First-principles data

ReFe₅Ni (No. 160); DFT-PBEsol; density of states N(E) averaged over approximately E_F ± 0.2 eV 1.338 states/eV per atom; spin polarization near the Fermi level -2.32 %; largest atomic spin magnetic moment 2.462 μ_B
tetragonal CrB; DFT-r2SCAN; density of states N(E) averaged over approximately E_F ± 0.2 eV 0.494 states/eV per atom
Ru₄Al₅Ge (No. 65); WC; density of states N(E) averaged over approximately E_F ± 0.2 eV 0.219 states/eV per atom
NbMoCr₃C₂ (No. 8); HSEsol (remark: doubtful: the average over energy may be far from the value at the Fermi level itself, and can even change the other way); density of states N(E) averaged over approximately E_F ± 0.2 eV 0.405 states/eV per atom
La₅Pb₄ (No. 12); DFT-r2SCAN; density of states N(E) averaged over approximately E_F ± 0.2 eV 0.638 states/eV per atom
B20 NiSi (No. 198), +3% shear strain between [001] and [110]; DFT (LDA); density of states N(E) averaged over approximately E_F ± 0.2 eV 0.337 states/eV per atom
AgPbSBr (No. 129); DFT-r2SCAN; density of states N(E) averaged over approximately E_F ± 0.2 eV 0.141 states/eV per atom
NiSc (No. 221); DFT (LDA); density of states N(E) averaged over approximately E_F ± 0.2 eV 0.622 states/eV per atom; average Fermi velocity 6.269 10⁵ m/s
MgSc₂Pb₂ (No. 127); SCAN; density of states N(E) averaged over approximately E_F ± 0.2 eV 0.469 states/eV per atom
Mg₂Cu₂Si₃ (No. 12); BLYP; density of states N(E) averaged over approximately E_F ± 0.2 eV 0.281 states/eV per atom
A7 P, -1% biaxial strain in the (0001) plane; MS-B86bl; density of states N(E) averaged over approximately E_F ± 0.2 eV 0.180 states/eV per atom; average Fermi velocity 6.506 10⁵ m/s
CV2 (P-3m1); DFT (LDA); density of states N(E) averaged over approximately E_F ± 0.2 eV 0.565 states/eV per atom; average Fermi velocity 2.113 10⁵ m/s
Ga₃AlN₂As₂ (No. 6); DFT (LDA); density of states N(E) averaged over approximately E_F ± 0.2 eV 0.125 states/eV per atom
TiGe2 (I4/mmm), on the lattice of MoGe2; DFT-r2SCAN; density of states N(E) averaged over approximately E_F ± 0.2 eV 0.801 states/eV per atom; average Fermi velocity 4.755 10⁵ m/s
Au₂Pb (No. 225); WC; density of states N(E) averaged over approximately E_F ± 0.2 eV 0.429 states/eV per atom; average Fermi velocity 9.047 10⁵ m/s
AuAg₂SnBi (No. 156), on the lattice of AuIn2SnBi; r²SCAN+rVV10; density of states N(E) averaged over approximately E_F ± 0.2 eV 0.451 states/eV per atom
HfMnRhNi (F-43m); DFT-PBEsol; density of states N(E) averaged over approximately E_F ± 0.2 eV 0.833 states/eV per atom; average Fermi velocity 3.548 10⁵ m/s; spin polarization near the Fermi level -16.98 %; largest atomic spin magnetic moment 3.591 μ_B
CoCuAl₃ (No. 107); WC; density of states N(E) averaged over approximately E_F ± 0.2 eV 0.409 states/eV per atom
Cu₇Tl (No. 225); DFT-HSE06; density of states N(E) averaged over approximately E_F ± 0.2 eV 0.169 states/eV per atom
Ga₂GeN (No. 194); vdW-DF2; density of states N(E) averaged over approximately E_F ± 0.2 eV 0.362 states/eV per atom
Sn₃Si (No. 122); r²SCAN+rVV10; density of states N(E) averaged over approximately E_F ± 0.2 eV 0.478 states/eV per atom
In₂AlAsSb₂ (No. 22), +2% uniaxial strain along [001]; DFT-PBEsol; density of states N(E) averaged over approximately E_F ± 0.2 eV 0.402 states/eV per atom; strain energy 2.553 meV atom⁻¹; axial stress under uniaxial loading (tensile positive) 1.669 GPa
BaCaMnZn2As2O2 (I4mm); DFT-r2SCAN; density of states N(E) averaged over approximately E_F ± 0.2 eV 0.080 states/eV per atom; spin polarization near the Fermi level 9.36 %; largest atomic spin magnetic moment 4.314 μ_B
ZrRh₅ (No. 65); DFT-r2SCAN; density of states N(E) averaged over approximately E_F ± 0.2 eV 1.078 states/eV per atom